DFT results

BiF5Ni in C2/c, aluminum atom occupying a nickel lattice site, substituted fraction x = 1/4 by DFT-r2SCAN (remark: not the ground state) → cell spin magnetic moment 5 μ_B, maximum local spin moment 1.555 μ_B
Bi2CaO4 in C2/m, zirconium atom occupying a bismuth lattice site, substituted fraction x = 1/8 by DFT-r2SCAN → a 11.20 Å, lattice parameter b 3.516 Å, lattice parameter c 6.581 Å, mean dopant-site bond length (CN = 3) 2.024 Å, per-atom volume change ΔV/V_0 -0.996 %
S2SeTe3Zn6 in Cm, neutral selenium-on-tellurium antisite (site 2 of 3), 36-site supercell by PBEsol0 → calculated largest E_g near the Fermi energy 2.277 eV, calculated energy of the lowest unoccupied state relative to the highest occupied state 2.277 eV
BrPZn2 in I-42d by DFT-PBEsol → isotropic shear modulus μ (Hill approximation) 19.25 GPa, Hill-averaged Young's modulus 51.01 GPa, C11 61.08 GPa, C12 40.96 GPa, C13 40.05 GPa, C33 75.10 GPa
MoRh2Zn in P4/mmm, neutral zinc-on-molybdenum antisite, supercell size: 32 atoms, reference: pure elements by DFT-r2SCAN (remark: doubtful: it includes the strain energy of another functional's geometry) → E_f 0.18 eV
I6Mg2V in C2/m, 2D sheet, 2-layer slab by MACE-MPA-0+D3(BJ) (machine-learned potential) → cleaving energy 0.20 J m⁻²
NbO5V in Pmn2_1, molybdenum atom occupying a niobium lattice site, 25% Mo doping by DFT-r2SCAN (remark: doubtful: differences from other cells or methods may come from unequal k-meshes, smearings or other settings) → maximum local spin moment 0.607 μ_B
zincblende beryllium polonide, neutral polonium-on-beryllium antisite, Po-rich environment, 32 atoms per supercell by DFT-HSE06 (remark: doubtful: it includes the strain energy of another functional's geometry) → E_f 3.69 eV
Ca4Ge3Mg4Si in I4mm by DFT-r2SCAN → enthalpy of formation -0.60 eV/atom
B2BaSe6Si in P1, neutral selenium vacancy (site 1 of 6), 30-site supercell by DFT-HSE06 → calculated largest E_g near the Fermi energy 2.160 eV, calculated energy of the lowest unoccupied state relative to the highest occupied state 2.160 eV
Co3Cu6TiZr2 in Fmmm by SevenNet-l3i5 (machine-learned potential) → ω_max(Γ) of the simulation cell 253.4 1/cm, ZrCoCu2–TiCoCu2 mixing energy (I4/mmm endmembers as reference) 11.66 meV per atom
Bi4Mg4Pd5 in R3m by DFT-HSE06 → N(E) within ~0.4 eV of E_F 0.297 states/eV per atom
BaGaPtSn2 in I4mm, antimony atom occupying a tin lattice site, 25% Sb doping by rSCAN → N(E) within ~0.4 eV of E_F 0.331 states/eV per atom
Ta2IrAl3 in P63/mmc, neutral Ir-on-Al antisite, 36-atom cell by DFT-r2SCAN → N(E) within ~0.4 eV of E_F 0.529 states/eV per atom
F6SnSr in Fm-3m by DFT-r2SCAN → CBM effective mass 0.71 m0
CaN3Ti2 in Immm, (010) facet, 10.3 Å thick layer by MS-B86bl (remark: doubtful: it includes the strain energy of another functional's geometry) → specific surface energy 1.11 J m⁻²